Computed values

compound, space group, theory, result
LaCeH2I4, #187, r2SCAN+rVV10, computed band-gap energy 0.82 eV
ZrTi2Fe4As4, #6, r²SCAN, E_form -0.59 eV atom⁻¹
Ba2YMoO6, P21/c, r2SCAN+U, CBM effective mass 0.85 m₀
CaGa2O4, Pna21, r²SCAN, 4s-projected electron count per Ga site in the occupied bands 0.5; DOS-weighted average of E − E_VBM over occupied Ga 4s states -4.90 eV; 4p-projected electron count per Ga site in the occupied bands 0.8; DOS-weighted average of E − E_VBM over occupied Ga 4p states -2.84 eV; 2p-projected electron count per O site in the occupied bands 5.1; DOS-weighted average of E − E_VBM over occupied O 2p states -1.62 eV